| Formula | Space group | System | Method | Remark | Result |
|---|---|---|---|---|---|
| La2Pt4PdGa3 | C222 | Pb substituting for Ga (8-fold site), 1 in 9 | HSE12 | - | density of states within about 0.4 eV of the Fermi level 0.332 states/eV per atom |
| Hf$_{2}$Zr$_{2}$Zn$_{2}$In$_{5}$ | Pm, no. 6 | - | rVV10 | - | density of states within about 0.4 eV of the Fermi level 0.460 states/eV per atom |
| HfRhNiZn | I$\bar{4}$m2, no. 119 | - | r2SCAN | - | density of states within about 0.4 eV of the Fermi level 0.363 states/eV per atom |
| VCr$_{3}$ | Cmcm, no. 63 | neutral vanadium vacancy (Vac$_\text{V}$), 32-atom cell | HSE06 | - | density of states within about 0.4 eV of the Fermi level 0.503 states/eV per atom |
| FeRhS4 | P21/c | - | PBEsol | - | density of states within about 0.4 eV of the Fermi level 0.617 states/eV per atom; shear modulus (Hill average) 109.1 GPa; Young's modulus (Hill average) 269.8 GPa; Poisson's ratio (Hill average) 0.236; longitudinal speed of sound in a polycrystal 7.391 km/s; transverse speed of sound in a polycrystal 4.343 km/s |
| La$_{2}$Pt$_{4}$InSi$_{3}$ | C222, no. 21 | - | r²SCAN+SOC | - | density of states within about 0.4 eV of the Fermi level 0.493 states/eV per atom |
| PdNb$_{2}$S$_{6}$ | C2/m, no. 12 | - | HSE06 | - | density of states within about 0.4 eV of the Fermi level 0.072 states/eV per atom |
| Pt4S2Se5Te | P3m1 | neutral S vacancy (site 1 of 2), 36-atom cell | HSE12 | - | density of states within about 0.4 eV of the Fermi level 0.152 states/eV per atom |
| Ti$_{2}$RhSi$_{2}$ | P4/mbm, no. 127 | Ga substituting for Si (Ga$_\text{Si}$), 1 in 12 | HSE06 | - | density of states within about 0.4 eV of the Fermi level 0.309 states/eV per atom |
| vanadium aluminum carbide MAX phase | - | Cd substituting for Al (Cd$_\text{Al}$), 1 in 8 | HSEsol | - | density of states within about 0.4 eV of the Fermi level 0.410 states/eV per atom |
| Ca$_{2}$Ir$_{4}$InGe$_{3}$ | P$\bar{4}$m2, no. 115 | As substituting for Ge (As$_\text{Ge}$) (4-fold site), 16.7% As | AM05+SOC | - | density of states within about 0.4 eV of the Fermi level 0.444 states/eV per atom |
| Sc2AsTe | P63/mmc | neutral Sc vacancy, 32-atom cell | HSE06 | doubtful: the average over energy may be far from the value at the Fermi level itself, and can even change the other way | density of states within about 0.4 eV of the Fermi level 0.339 states/eV per atom |
| Zr$_{3}$TiMo$_{2}$N$_{6}$ | C2/m, no. 12 | - | r2SCAN | - | density of states within about 0.4 eV of the Fermi level 0.391 states/eV per atom |
| La2ScPd4Sb3 | C222 | K substituting for La, 1 in 6 | r2SCAN | - | density of states within about 0.4 eV of the Fermi level 0.494 states/eV per atom |
| HfPtAl | P-62m | - | r2SCAN | doubtful: the cells may differ in a second way, such as a distortion that only some of them made, so their differences needn't come from the stated change | density of states within about 0.4 eV of the Fermi level 0.306 states/eV per atom |
| AgZnGa | P3m1, no. 156 | Al substituting for Ga (Al$_\text{Ga}$), 1 in 9 | WC | doubtful | density of states within about 0.4 eV of the Fermi level 0.342 states/eV per atom |
| La$_{2}$ScZn$_{3}$Ga$_{4}$ | C222, no. 21 | Sn substituting for Zn (Sn$_\text{Zn}$) (4-fold site), 1 in 9 | LDA | - | density of states within about 0.4 eV of the Fermi level 0.455 states/eV per atom |
| ordered Zr$_{0.625}$Ti$_{0.375}$N | Cmm2, no. 35 | - | HSEsol | - | density of states within about 0.4 eV of the Fermi level 0.314 states/eV per atom |
| V$_{2}$GaC | P6$_{3}$/mmc, no. 194 | Sc substituting for Ga (Sc$_\text{Ga}$), 1 in 8 | PBEsol | - | density of states within about 0.4 eV of the Fermi level 0.600 states/eV per atom |
| Ti5NbCN5 | P3m1 | neutral Ti vacancy (site 5 of 5), 48-atom cell | HSE06 | - | density of states within about 0.4 eV of the Fermi level 0.268 states/eV per atom |
| FeBiO$_{4}$ | Cmmm, no. 65 | neutral Fe vacancy (V$_\text{Fe}$), 24-atom cell | PBEsol | - | density of states within about 0.4 eV of the Fermi level 0.307 states/eV per atom; spin polarisation near the Fermi level -20.51 %; net spin moment of the cell 9.612 μB; largest spin moment on one atom 2.866 μB |
| CaScAu4Al2 | R-3m | - | PBEsol | - | density of states within about 0.4 eV of the Fermi level 0.395 states/eV per atom |
| Zr$_{4}$C$_{2}$SbAs | P$\bar{6}$m2, no. 187 | Pb substituting for As (Pb$_\text{As}$), 1 in 4 | r²SCAN-L | - | density of states within about 0.4 eV of the Fermi level 0.475 states/eV per atom |
| HfCr$_{2}$Al$_{5}$ | C2/m, no. 12 | Ti substituting for Hf (Ti$_\text{Hf}$), 1 in 4 | MS-B86bl | - | density of states within about 0.4 eV of the Fermi level 0.444 states/eV per atom; spin polarisation near the Fermi level -15.65 %; net spin moment of the cell 25.49 μB; largest spin moment on one atom 3.160 μB |
| Mo$_{3}$SnS$_{6}$Se$_{2}$ | P3m1, no. 156 | neutral S vacancy (V$_\text{S}$) (site 6 of 6), 36-atom cell | GFN1-xTB (tight binding) | - | density of states within about 0.4 eV of the Fermi level 0.137 states/eV per atom |
| HfWZn$_{4}$ | F$\bar{4}$3m, no. 216 | neutral W vacancy (V$_\text{W}$), 24-atom cell | PBEsol | doubtful: the average over energy may be far from the value at the Fermi level itself, and can even change the other way | density of states within about 0.4 eV of the Fermi level 0.552 states/eV per atom |
| Fe2NiGa | F-43m | - | r2SCAN | - | density of states within about 0.4 eV of the Fermi level 0.560 states/eV per atom; spin polarisation near the Fermi level -34.37 %; largest spin moment on one atom 2.871 μB |
| C15 ZrCr$_{2}$ | Fd$\bar{3}$m, no. 227 | Mo substituting for Zr (Mo$_\text{Zr}$), 1 in 8 | r²SCAN+rVV10 | doubtful: the average over energy may be far from the value at the Fermi level itself, and can even change the other way | density of states within about 0.4 eV of the Fermi level 0.705 states/eV per atom |
| MgMn$_{2}$Rh$_{3}$ | P4/mmm, no. 123 | Cd substituting for Mg (Cd$_\text{Mg}$), 1 in 4 | r2SCAN | - | density of states within about 0.4 eV of the Fermi level 0.808 states/eV per atom; spin polarisation near the Fermi level 53.54 %; largest spin moment on one atom 3.827 μB |
| Ca$_{2}$Pt$_{3}$AgGe$_{4}$ | P$\bar{4}$m2, no. 115 | neutral Ca vacancy (V$_\text{Ca}$), 30-atom cell | r2SCAN | - | density of states within about 0.4 eV of the Fermi level 0.424 states/eV per atom |
| cubic copper chromite | - | Ni substituting for Cr (Ni$_\text{Cr}$), 25% Ni | LDA+U+SOC | - | density of states within about 0.4 eV of the Fermi level 0.403 states/eV per atom; net spin moment of the cell 8.003 μB; largest spin moment on one atom 2.684 μB; largest orbital moment on one atom, in size 0.115 μB |
| Mg6InSn | P4/mmm | - | LDA | doubtful | density of states within about 0.4 eV of the Fermi level 0.427 states/eV per atom |